Simulation summary

| Compound | Symmetry | System | Method | Remark | Highest zone-center phonon [cm⁻¹] |
|---|---|---|---|---|---|
| Cs2GeF2Cl4 | I4/mmm | at 4 GPa | r2SCAN | without LO-TO splitting | 568 |
| Mg$_{3}$S$_{4}$Sn | P4/mmm | under +5.4% shear between [100] and [001] | PBEsol | without LO-TO splitting | 304 |
| BaGa$_{2}$ | I4$_{1}$/amd | - | PET-MAD-S 1.6 (machine-learned potential) | without LO-TO splitting | 173 |
| C$_{3}$Ca$_{3}$Se | Cmmm | ε_[010] = +0.5%, uniaxial | PBEsol+D4 | without LO-TO splitting | 1676 |
| Ag$_{2}$GeHgS$_{3}$Te | Cm | biaxially strained by -1.5% in the (001) plane | SevenNet-0 (machine-learned potential) | without LO-TO splitting | 325 |
| Si$_{2}$Ta | Fddd | under +2.25% shear between [100] and [001] | SevenNet-0 (machine-learned potential) | without LO-TO splitting | 330 |
| ISi$_{2}$ | R$\bar{3}$m | - | r²SCAN+rVV10 | without LO-TO splitting | 499 |
| Cl$_{4}$Na$_{2}$Zn | Cmmm | - | r2SCAN | without LO-TO splitting | 237 |
| F$_{6}$HgMgNa$_{2}$ | R3 | - | PET-MAD-S 1.6 (machine-learned potential) | without LO-TO splitting | 470 |
| Fe$_{2}$GeSi | P4/mmm | - | PET-OMat-S (machine-learned potential) | without LO-TO splitting | 330 |
| AgCl$_{4}$Cs$_{5}$ | I4/mmm | uniaxial strain ∥ [001]: +1.6%, transverse dimensions constant | HSE06 | without LO-TO splitting | 125 |
| Al$_{2}$Br$_{8}$CdZn | P1 | same cell size and shape as ZnCdAl$_{2}$Cl$_{8}$ | SevenNet-l3i5+D3(BJ) (machine-learned potential) | without LO-TO splitting | 436 |
| Cd2OS | P3m1 | at 2 GPa | PBEsol+D3(BJ) | without LO-TO splitting | 440 |
| P$_{2}$Rb$_{4}$Sn | R$\bar{3}$m | - | HSE06 | without LO-TO splitting | 321 |
| AlF$_{4}$Ga$_{3}$Se$_{4}$ | P3m1 | same cell size and shape as AlGa$_{3}$S$_{4}$F$_{4}$ | r²SCAN+D3(BJ) | without LO-TO splitting | 829 |
| KLaPbSeTe$_{2}$ | Cmcm | - | MACE-MPA-0 (machine-learned potential) | without LO-TO splitting | 138 |